DFT-r2SCAN predicts that neutral antisite Zr on the In sublattice (Zr_{In}) in hexagonal InZr4SiC2 (space group No. 187) (32-site supercell) has a N(E) within ~0.4 eV of E_F of 0.420 states/eV per atom. r2SCAN+SOC predicts that a neutral vacancy on the Ti sublattice (V_{Ti}) (site 3 of 4) in orthorhombic Ti7HfN8 (space group No. 65) (32-site supercell) has a N(E) within ~0.4 eV of E_F of 0.360 states/eV per atom. TM gives tetragonal NiPdGe (space group No. 129) a N(E) within ~0.4 eV of E_F of 0.222 states/eV per atom. DFT-r2SCAN predicts that a Tl atom occupying an Al lattice site (Tl_{Al}) (12-fold site) in monoclinic Al8Mn4Sc (space group No. 12) (1/16 substitution) has a N(E) within ~0.4 eV of E_F of 0.590 states/eV per atom.